Q: What does BEEF-vdW on rescaled rev-vdW-DF2 geometries give for N at a subsurface interstitial site of Rh(100) (most favorable subsurface site in the 2.15–4.3 Å depth range for the most weakly adsorbed atom at a coverage of 5.2 N atoms per nm² (3 per supercell), the rest left on the surface) (remark: the same calculation in rev-vdW-DF2 missed its lab check on pure metals)?
A: The ΔE relative to on-surface N is 1.93 eV.